{"formula": "Mg2HgZn3Se6", "sg": "P3m1", "xc": "SevenNet-l3i5 (machine-learned potential)", "modulus of rigidity (Hill average) [GPa]": 16.94, "VRH-averaged elastic modulus E [GPa]": 45.46, "C11 [GPa]": 74.55, "C12 [GPa]": 36.16, "C13 [GPa]": 31.52, "C33 [GPa]": 82.71}
{"formula": "LaHfAs2", "sg": "R-3m", "xc": "MACE-MPA-0 (machine-learned potential)", "modulus of rigidity (Hill average) [GPa]": 55.86, "VRH-averaged elastic modulus E [GPa]": 138.7, "C11 [GPa]": 155.7, "C12 [GPa]": 44.99, "C13 [GPa]": 64.14, "C33 [GPa]": 148.1}
{"formula": "Ga2Se2S", "sg": "Cm", "xc": "Hartree-Fock", "modulus of rigidity (Hill average) [GPa]": 17.42, "VRH-averaged elastic modulus E [GPa]": 40.62, "maximum zone-centre phonon frequency ω_max of the modelled cell [cm⁻¹]": 401.9, "ΔE_mix vs. Cm Ga2S3 and Cm Ga2Se3 [meV per atom]": 7.325, "νH": 0.166, "speed of sound (longitudinal, polycrystalline) [km/s]": 3.417}
{"formula": "Mg3HgS4", "sg": "P-43m", "xc": "PBEsol+D3(BJ)", "modulus of rigidity (Hill average) [GPa]": 14.84, "VRH-averaged elastic modulus E [GPa]": 41.25, "C11 [GPa]": 72.75, "C12 [GPa]": 57.07, "C44 [GPa]": 22.71}
{"formula": "Cs2PdTe2", "sg": "Immm", "xc": "PET-OMAD-S (machine-learned potential)", "modulus of rigidity (Hill average) [GPa]": 7.42, "VRH-averaged elastic modulus E [GPa]": 19.93, "νH": 0.343, "speed of sound (longitudinal, polycrystalline) [km/s]": 2.353, "polycrystalline shear wave velocity [km/s]": 1.149, "elastic Debye temperature θD [K]": 115.2}
{"formula": "SnSi3", "sg": "Fmm2", "xc": "PET-OMAD-S (machine-learned potential)", "modulus of rigidity (Hill average) [GPa]": 29.66, "VRH-averaged elastic modulus E [GPa]": 77.40, "νH": 0.305, "hardness (Vickers, empirical estimate) [GPa]": 4.478, "speed of sound (longitudinal, polycrystalline) [km/s]": 5.542, "polycrystalline shear wave velocity [km/s]": 2.936}
{"formula": "TaNb2Se6H3", "sg": "Cm", "xc": "SevenNet-0+D3(BJ) (machine-learned potential)", "modulus of rigidity (Hill average) [GPa]": 18.26, "VRH-averaged elastic modulus E [GPa]": 50.60, "maximum zone-centre phonon frequency ω_max of the modelled cell [cm⁻¹]": 1229, "ΔE_mix vs. R3m TaSe2H and R3m NbSe2H [meV per atom]": -4.865, "νH": 0.386}
{"formula": "ordered GaP0.8As0.2", "sg": "R3m", "xc": "PET-OMat-S (machine-learned potential)", "modulus of rigidity (Hill average) [GPa]": 47.16, "VRH-averaged elastic modulus E [GPa]": 116.2, "C11 [GPa]": 142.1, "C12 [GPa]": 41.67, "C13 [GPa]": 32.10, "C33 [GPa]": 152.8}